DFT results

Formula & Space group & Case & Functional & Remark & Result \\
\hline
unsupported 8-cation-layer ZrO$_2$ (110) slab cleaved from the monoclinic P21/c phase & - & biaxially strained by -1.5%, no adsorbates & one-shot HSE06 on r²SCAN+rVV10 orbitals and geometries & not checked against measurements & surface energy per unit area (mean of both faces, relative to the equally strained crystal) 1.43 J/m^2; energy above the unstrained bulk P21/c phase 435.2 meV per cation; relative energy of the identically strained bulk counterpart (unstrained monoclinic P21/c bulk taken as zero) 19.0 meV per cation \\
an extra W atom in amorphous Ta50C25N25 & - & relaxed from the largest voids, mean over sites & RPBE on r²SCAN geometries & the same calculation in r2SCAN missed its lab check; a learned potential made the glass; the glass settled further at some sites; single hops understate the barrier to diffusion & single-hop diffusion barrier, easiest hop 2.22 eV; insertion energy at the transition state of the easiest hop, with respect to bulk W 3.02 eV \\
HfO2/SiO2 on Si(001) (model 2) & - & O atom (bonded to 1 Si at 1.64 Å and 2 Hf at 2.23 to 2.28 Å; 0.7 Å into the amorphous HfO2 from the SiO2/HfO2 interface nearest the channel's lower face) in a stack & r²SCAN ΔSCF on HSE06 geometries & atoms' shifts narrowly missed their lab check; one small model of the interface; includes this model's interface dipole & O 1s core-level shift relative to the mean binding energy inside the amorphous SiO$_2$ on the channel's top face -1.36 eV \\
amorphous gallium zinc oxide with an atomic Ga:Zn ratio of 1:5 & - & Zn atom (bonded to 4 O; 3.84 Å from the defect) at an O vacancy (charge +2; the missing O was bonded to 1 Ga and 2 Zn; nearest metals Zn at 2.0 Å, Ga at 2.0 Å, Zn at 2.5 Å, Zn at 3.2 Å and Ga at 3.2 Å) & DFT (r2SCAN) & such values missed their lab check; a learned potential made the glass & ⁶⁷Zn quadrupolar coupling constant C_Q -7.4 MHz; asymmetry parameter of the nuclear quadrupole interaction 0.17 \\
amorphous Al2O3 with 7.2 OH per nm² & - & reaction C2H3O2* + H* → AcOH at a full inhibitor layer of acetic acid (bound by AcOH + OH* → C2H3O2* + H2O; 5.4 per nm²), 1.11 nm² cell & transition-state theory on HSE06-D3(BJ)//r²SCAN+rVV10 & r2SCAN+rVV10 missed its lab check on layers' densities and losses; an unconfirmed saddle; one patch of a glass that a learned potential made; the slab has a lower form; with estimated vibrations & activation energy of the forward reaction from the local Arrhenius slope at 250 °C 1.82 eV; log10 of the forward rate constant in s⁻¹ at 250 °C -4.1; log k$_b$ (base 10, backward reaction, s⁻¹) at 250 °C 8.9 \\
α-cristobalite SiO$_2$(101) with a single-silanol density of 4.9 nm⁻² & - & band of the Si-O stretch of OH bonded to Si (mixed with the motion of the slab's own bonds; one mode per cell) at the reacting site after the step O-H* + GaMe3 → O-GaMe2* + CH4, computational cell 1.6 nm² in area & DFT-PBEsol & the product may have lower forms & average bond length for the stretching mode 1.639 Å \\
an isolated pair of neutral F and Ta atoms & - & lowest electronic state found, classical scattering by the repulsive part of the potential, by centre-of-mass energy & scalar-relativistic CCSD(T) & not checked against measurements & transport cross section at 100 eV 2.89 Å²; transport cross section at 300 eV 1.80 Å²; transport cross section at 1000 eV 0.962 Å²; transport cross section at 3000 eV 0.475 Å² \\
24° (-2 -8 10 5)/(-11 5 6 3) asymmetric GB in hcp Ru & - & - & LAK + Landauer transport & the same calculation in r2SCAN missed its lab check & resistance-area product 0.768 fΩ m²; average reflection probability R for electrons incident from the (-2 -8 10 5) grain 53.9 %; average reflection probability R for electrons incident from the (-11 5 6 3) grain 54.0 %; area-normalised Landauer conductance, G/A 0.7032 ×10¹⁵ S/m² \\
NH$_2$/NH-terminated amorphous Si$_3$N$_4$ (4.3 NH$_2$/nm², 4.3 NH/nm²) & - & reaction RuCpEt(CO)2 → Ru(C5H5)Et(CO)* + CO (RuCpEt(CO)2 = dicarbonyl(cyclopentadienyl)(ethyl)ruthenium), 1.16 nm² of surface per supercell & optB88-vdW//r²SCAN+rVV10 & not checked against measurements; its edge-sharing tetrahedra may be unusually reactive; one patch of a glass that a learned potential made; the slab has a lower form & ΔE, separated reactants → adsorbed products 0.24 eV; ΔE, separated reactants → separated products 0.59 eV; energy of desorption of the volatile product 0.35 eV \\
Ni at the Σ5 (310)[001] symmetric tilt grain boundary in fcc Cu & - & one solute atom per 0.81 nm² & DFT (r2SCAN) & not checked against measurements & FS segregation energy with the solute in its most stable site on either fracture surface, substitutional site in bulk Cu as zero (negative = bound) -0.01 eV \\
electron-induced dipolar dissociation of gaseous TeH(NCO) into TeH⁺ and NCO⁻ & - & - & CCSD(T)//ωB97X-D3(BJ) & not checked against measurements & reaction threshold energy from thermochemistry at 0 K 7.84 eV \\
Si_3≡C• defect near the interface of SiO$_2$ on the polar faces of 4H-SiC & - & 0.8 Å into the 4H-SiC from interface 2, the C face, (000-1), of 4H-SiC against SiO2, total charge 0, reaction: C• + H2O → C-OH + H & DFT (r2SCAN) & one path at one site in one model; not checked against measurements & formation energy of the initial state from the neutral dangling bond and gas-phase H$_2$O 0.32 eV; TS energy referenced to the separated reactants, neutral dangling bond and gas-phase H$_2$O 2.67 eV; energy of the reaction-path end point relative to the neutral dangling bond and H$_2$O at infinite separation 1.98 eV \\
hydroxylated monoclinic-phase HfO$_2$ (-111), OH site density 2.3 per nm² terminal plus 2.3 per nm² bridging & - & reaction O-H* + Mo(NtBu)2(NMe2)2 → O-Mo(NtBu)2(NMe2)* + HNMe2 (first ligand exchange), slab model with a 1.31 nm² lateral cell & rev-vdW-DF2//r²SCAN+rVV10 & r2SCAN+rVV10 missed its lab check on barriers; no saddle was found; the barrier from the intact adsorbed state is unknown & effective energy barrier including the desorption step (largest climb from any state to any later state) 0.77 eV \\
bilayer-stepped 4H-SiC(0001), otherwise H-saturated & - & reaction F* + H* → HF(g) (recombinative desorption) at an atom of a step's edge and the lower terrace's nearest (C-F and Si-H), slab model with a 2.62 nm² lateral cell & r²SCAN+rVV10 & not checked against measurements & reaction energy to the separated products 2.05 eV; E$_{rxn}$, adsorbed final state, no desorption 1.76 eV; energy required to desorb the gaseous product 0.29 eV \\
Au & Fm-3m & Ga substituting for Au at an intrinsic stacking fault (ISF) on (111), ΔE = E(site) − E(bulk site) & r²SCAN (VASP) & not checked against measurements & site energy ΔE in a hexagonal (ABA) stacking environment, 1.2 Å from the central plane of the planar defect -0.038 eV; site energy at 3.6 Å from the fault center (cubic stacking) -0.014 eV; site energy at 6.0 Å from the fault center (cubic stacking) -0.001 eV; site energy at 10.7 Å from the fault center (cubic stacking) 0.001 eV \\
Ge(100)-2×1 saturated with one OH and one H per dimer (OH groups aligned on one side of the row) & - & band of the Ge-O stretch of OH bonded to Ge (one mode per cell) at the reacting site after the step O-H* + Hf(NMe2)4 → O-Hf(NMe2)3* + HNMe2, computational cell 1.3 nm² in area & rev-vdW-DF2 & the product may have lower forms & average bond length for the stretching mode 1.803 Å \\
amorphous indium gallium oxide with an atomic In:Ga ratio of 2:1 & - & O atom (of those within 4 Å) whose 1s level changes most at an O vacancy (charge 0) & r²SCAN ΔSCF & not checked against measurements; a learned potential made the glass; some sites may ionize in a larger cell; some sites include a lasting rearrangement of the glass & average O 1s chemical shift from the mean oxygen binding energy in the defect-free film (6 sites) 0.07 eV; O 1s core-level binding energy shift relative to the O average in the defect-free film (minimum over 6 sites) -0.62 eV; O 1s core-level shift (CLS) from the mean O 1s BE of the defect-free film, maximum across 6 sites 0.87 eV; 1σ spread of the O 1s core-level binding-energy shift over 6 sites 0.56 eV \\
180° DW on (110) in o-Zr$_{0.75}$Hf$_{0.25}$O$_2$ (Pca21) & - & with the tetragonal pattern kept and the polar layers in register, cations ordered with one Hf in each 12-atom cell & HSE06 on r²SCAN+rVV10 geometries & not checked against measurements & theoretical band gap E$_g$ (of a single domain, on the supercell's k-mesh) 5.60 eV; theoretical band gap E$_g$ (with the walls, on the supercell's k-mesh) 5.51 eV; VBM shift relative to a single domain 0.09 eV; conduction band minimum relative to that of a single domain 0.00 eV \\
the gas-phase dissociative electron attachment e⁻ + nOctSH → CH3CH2CH2CH2CH2CH2CH2CHSH⁻ + H & - & parent molecule: 1-octanethiol & r²SCAN-D4//ωB97X-D3(BJ) & not checked against measurements & reaction threshold energy from thermochemistry at 0 K 3.21 eV \\
an O vacancy in amorphous In-Ga oxide (In:Ga = 1:5) & - & mean over 16 sites with 3 Ga around the O site & hybrid DFT (HSE06) & a learned potential made the glass; probably too shallow; leaves out levels buried in the valence band & occupied Kohn–Sham defect level relative to the CBM, q = 0 -2.08 eV \\
otherwise H-terminated Si(001)-(2×1) & - & reaction F* + H* → HF(g) (recombinative desorption) at the two atoms of one dimer (Si-F and Si-H), simulation box cross-sectional area: 2.36 nm2 & HSE06-D3(BJ)//r²SCAN+rVV10 with a ωB97M-V cluster correction & r2SCAN+rVV10 missed its lab check on barriers; the saddle may be that of another motion & activation energy 2.98 eV; E$_a$,rev (from adsorbed products) -0.02 eV; overall E$_a$ (max. rise from any state to a later state, incl. desorption) 3.26 eV \\
Ir(CH$_2$CHCH$_2$)(CO)$_3$* ⟶ Ir(CH$_2$CHCH)(CO)$_3$* + H* at the Si-terminated (011) facet of IrSi (lattice constants b < a < c) & - & - & r²SCAN+rVV10//rev-vdW-DF2 & the same calculation in rev-vdW-DF2 missed its lab check & activation energy from the adsorbed reactant 1.86 eV; E$_{TS}$ − E(gas-phase reactant) -1.67 eV \\
bare Ir(111) surface & - & intact adsorbed CF3COOH, adsorbate coverage of 0.98 per nm² & r²SCAN on r²SCAN+rVV10 geometries & - & work function with the adsorbate present 5.66 eV \\
α-AlF3(01-12) at its fivefold site & - & reaction Al* + 3 F* + 2 HCOOH(g) → Al vacancy + AlF(HCOO)2(g) + 2 HF(g) at a top Al atom (originally bonded to 5 F), 1.92 nm² cell & rev-vdW-DF2//r²SCAN+rVV10 & r2SCAN+rVV10 missed its lab check on which materials etch & energy of the overall reaction per atom removed 4.68 eV \\